First-principles data

## orthorhombic GaIn2N4Sb (Amm2, no. 38)
GGA-PBEsol results
remark: without LO-TO splitting
highest Γ-point phonon frequency: 629 1/cm

## trigonal F6Se2SiZn3 (P-3m1, no. 164)
rev-vdW-DF2 results
volume per atom: 16.8 A^3/atom

## tetragonal AgHgRbSe2 (I-4m2, no. 119)
GGA-PBEsol results
remark: without LO-TO splitting
highest Γ-point phonon frequency: 152 1/cm

## orthorhombic CSSc4Se (Imma, no. 74)
GGA-PBEsol results
density: 3.768 g/cm^3
nearest-neighbor distance averaged over all atoms: 2.366 angstrom
length of lattice vector a: 7.086 angstrom
b-axis lattice constant: 10.23 angstrom
unit-cell edge length c: 7.367 angstrom
avg. 1NN shell distance (Sc site): 2.486 angstrom

## trigonal AsB2P (P3m1, no. 156), under biaxial strain of +2.4% in the (0001) plane, other dimensions fixed
HSE06@PBE results
calculated lowest direct bandgap: 2.811 eV

## tetragonal LiNb2O12Sr4Ta (I4/mmm, no. 139)
evGW@r2SCAN results
calculated lowest direct bandgap: 5.084 eV

## orthorhombic Mg4Sn3 (Immm, no. 71), P = 1 GPa
HISS results
D(E) averaged from about 0.2 eV below to about 0.2 eV above E_F: 0.298 states/eV per atom

## trigonal La3Sb2Te (P-3m1, no. 164)
MACE-MPA-0 (machine-learned potential) results
volume per atom: 34.9 A^3/atom

## tetragonal Co2IrSc (P4/mmm, no. 123)
LDA results
volume per atom: 12.5 A^3/atom

## tetragonal Se7Sr3V2 (I4/mmm, no. 139)
PET-OMat-S (machine-learned potential) results
volume per atom: 25.8 A^3/atom

## tetragonal AgAuGa2Se4 (I-4, no. 82)
HSE results
calculated band gap E_g: 0.81 eV

## Si2GeSn (Pmm2), +1.5% biaxial strain in the (001) plane
PET-OMAD-S (machine-learned potential) results
volume per atom: 24.2 A^3/atom